Calculated properties

With PBEsol ΔSCF on r2SCAN+rVV10 geometries, we obtain for a surface Co atom (bonded to 9 Co, and to S of the adsorbate; 0.1 Å above the adsorbate-free surface's top heavy atom; one of 2 alike) beside reacted MeSH (split into CH3S (on Co) and H (on Co)) on clean Co(0001) surface (coverage 1.19 per nm²) (remark: its lab check passed, but had no case like this; its calibration, in a metal, may not carry over; other products may be lower; about the mean of a spin-split line) an E$_{B}$(Co 2p3/2) (E$_{F}$ = 0, calibrated to one experimental line) of 778.21 eV.